Simulation summary

- cubic NaKS (space group P-43m, cubic): r²SCAN ΔHf -1.23 eV per atom
- tetragonal palladium(II) chloride (PdCl2) (space group I4/m, tetragonal): GGA-PBE ΔHf -0.54 eV per atom; vs lab value: PdCl2 (phase not stated): formation enthalpy = -41 kcal/mol (298 K)